{"formula": "As4Rh4Ti2Zr", "sg": "Pm", "xc": "r²SCAN", "average QTAIM charge of Zr [e]": 1.72, "average QTAIM charge of Ti [e]": 1.46, "average QTAIM charge of Rh [e]": -0.61, "average QTAIM charge of As [e]": -0.55}
{"formula": "F4H6N2Si", "sg": "P21/c", "xc": "r2SCAN+rVV10", "average QTAIM charge of Si [e]": 3.36, "average QTAIM charge of N [e]": -1.37, "average QTAIM charge of H [e]": 0.48, "average QTAIM charge of F [e]": -0.87}
{"formula": "AuSe2O5", "sg": "C2/c", "xc": "r2SCAN+rVV10", "average QTAIM charge of Au [e]": 0.98, "average QTAIM charge of Se [e]": 2.12, "average QTAIM charge of O [e]": -1.04}
{"formula": "Br3InRb", "sg": "P-3", "xc": "r2SCAN+rVV10", "average QTAIM charge of Rb [e]": 0.86, "average QTAIM charge of In [e]": 1.07, "average QTAIM charge of Br [e]": -0.64}
{"formula": "SrSnGe", "sg": "P63/mmc", "xc": "r²SCAN", "average QTAIM charge of Sr [e]": 1.37, "average QTAIM charge of Sn [e]": -0.47, "average QTAIM charge of Ge [e]": -0.89}
{"formula": "MnO7P2", "sg": "P21/c", "xc": "r2SCAN+U", "average QTAIM charge of Mn [e]": 2.16, "average QTAIM charge of P [e]": 3.89, "average QTAIM charge of O [e]": -1.42}
{"formula": "Ag2Cl6HgNa2", "sg": "C2/m", "xc": "r2SCAN+rVV10", "average QTAIM charge of Na [e]": 0.88, "average QTAIM charge of Ag [e]": 0.63, "average QTAIM charge of Hg [e]": 0.92, "average QTAIM charge of Cl [e]": -0.66}
{"formula": "YbCmO4", "sg": "R-3m", "xc": "r²SCAN", "average QTAIM charge of Yb [e]": 2.22, "mean net Bader charge per curium atom [e]": 2.39, "average QTAIM charge of O [e]": -1.15}
{"formula": "TbAsS", "sg": "Pnma", "xc": "r²SCAN", "average QTAIM charge of Tb [e]": 1.86, "average QTAIM charge of As [e]": -0.54, "average QTAIM charge of S [e]": -1.32}
{"formula": "N3Y4Zn", "sg": "P63/mmc", "xc": "r²SCAN", "average QTAIM charge of Y [e]": 1.80, "average QTAIM charge of Zn [e]": -1.22, "average QTAIM charge of N [e]": -2.00}
{"formula": "KO12Pu3Rb2", "sg": "R-3m", "xc": "r2SCAN+U", "average QTAIM charge of Rb [e]": 0.92, "average QTAIM charge of K [e]": 0.88, "average QTAIM charge of Pu [e]": 2.80, "average QTAIM charge of O [e]": -0.93}
{"formula": "CoGa3La6", "sg": "P21/c", "xc": "r²SCAN", "average QTAIM charge of La [e]": 1.01, "average QTAIM charge of Co [e]": -1.54, "average QTAIM charge of Ga [e]": -1.50}